DFT results

BaSn2N2 (P-3m1)
functional: r2SCAN+rVV10
volume: 20 Å³/atom

NbO2Br (Pbcm)
functional: r2SCAN+rVV10
density: 4.91 g/cm³
energy above competing phases: -11 meV/atom
cohesive energy: 5.86 eV/atom

Ca2O(OH)2 (R-3m)
functional: r2SCAN+rVV10
energy of formation: -2.4 eV/atom

HfZrO2(TeO3)2 (P2_1)
functional: r2SCAN+D4
energy above competing phases: 39 meV/atom

BaCeN2 (P63/mmc)
functional: r2SCAN+rVV10
density: 6.95 g/cm³
energy above competing phases: -117 meV/atom
cohesive energy: 5.39 eV/atom

Li2MgIr (Fm-3m)
functional: r2SCAN meta-GGA
volume: 14 Å³/atom

pyrochlore Cd2Ta2O7
functional: r2SCAN meta-GGA
energy of formation: -2.5 eV/atom

orthorhombic perovskite CaZrO3
functional: r2SCAN meta-GGA
hole self-trapping energy: 0.70 eV
depth of the self-trapped hole's level: 1.92 eV

CuAsF6 (R-3)
functional: r2SCAN meta-GGA
energy of formation: -2.0 eV/atom

LiGaO2 (I4_1/amd)
functional: r2SCAN meta-GGA
energy of formation: -2.2 eV/atom

WIr2 (C2/m)
functional: r2SCAN meta-GGA
energy of formation: -0.3 eV/atom

PdPt (R-3m), NSP calculation
functional: r2SCAN meta-GGA
energy of formation: 0.0 eV/atom